{"compound": "Cd6SSe3Te2", "space_group": "P3m1", "method": "PBEsol", "bulk modulus K [GPa]": 67}
{"compound": "Nb3Mo3C2N4", "space_group": "P-3m1", "method": "PET-MAD-S 1.6 (machine-learned potential)", "bulk modulus K [GPa]": 279}
{"compound": "ScMo2Cr", "space_group": "P2/m", "method": "PBE", "bulk modulus K [GPa]": 178}
{"compound": "dhcp Al", "experiment": "Al (fcc, Fm-3m): bulk modulus = 76 GPa (298 K, from elastic constants)", "method": "PBEsol", "bulk modulus K [GPa]": 82}
{"compound": "Ge5Si7", "space_group": "P3m1", "method": "PBE", "bulk modulus K [GPa]": 76}
{"compound": "ordered SrHf0.5Ti0.5O3", "space_group": "Amm2", "method": "MACE-MPA-0+D3(BJ) (machine-learned potential)", "bulk modulus K [GPa]": 147}
{"compound": "Ca2SiCO6", "space_group": "R32", "method": "PBE", "bulk modulus K [GPa]": 69}
{"compound": "AlGa5PAs5", "space_group": "P3m1", "method": "PBE", "bulk modulus K [GPa]": 64}
{"compound": "GaCu6Si", "space_group": "Pmm2", "method": "PET-OMAD-S (machine-learned potential)", "bulk modulus K [GPa]": 138}
{"compound": "ordered Cd0.375Hg0.375Zn0.25Se", "space_group": "Cmm2", "method": "PBEsol", "bulk modulus K [GPa]": 56}
{"compound": "GaP", "system": "cell parameters taken from InP", "experiment": "unstrained GaP (zincblende, F-43m): bulk modulus = 88.7 GPa", "method": "PBE", "remark": "doubtful", "bulk modulus K [GPa]": 22}
{"compound": "NiIrSi4", "space_group": "P4/mmm", "method": "PET-OMat-S (machine-learned potential)", "bulk modulus K [GPa]": 161}